## gas-phase abstraction Ni(N,N,N',N'-tetramethylethylenediamine)Cl$_{2}$ + Cl → Ni(CH$_{3}$N(CH$_{3}$)CH$_{2}$CHN(CH$_{3}$)CH$_{3}$)Cl$_{2}$ + HCl, tmeda: tetramethylethylenediamine
PBE0-D3(BJ)//ωB97X-D3(BJ) results
remark: the same calculation in ωB97M-V missed its lab check on activation energies; spin-contaminated; part of the path wasn't followed, so the barrier may be higher
ΔH‡(298 K) relative to separated reactants on the doublet surface: -56.6 kJ mol⁻¹

## gas-phase reaction CH2CCHNH2 → CHCCHNH + H2
r2SCAN-D4//PBE0-D3(BJ) results
remark: the same calculation in ωB97M-V missed its lab check on main-group barriers
enthalpy of activation at 298 K for a single step: 277.1 kJ mol⁻¹

## protonolysis reaction AlCl3(g) + PH3(g) → Al(PH2)Cl2(g) + HCl(g)
PW6B95-D3(BJ)//ωB97X-D3(BJ) results
remark: the same calculation in ωB97M-V missed its lab check on activation energies; the saddle lies below the separated products
activation enthalpy at 298 K relative to the separated reactants on the singlet surface: 82.4 kJ mol⁻¹